Task: estimate the r²SCAN result for orthorhombic CuNiSc (1 1 2) [Pnma, no. 62] (NM calculation).
Answer: work function 3.96 eV

Task: estimate the r²SCAN result for the (210) surface of Mn2Ga5 [P4/mbm].
Answer: work function 4.40 eV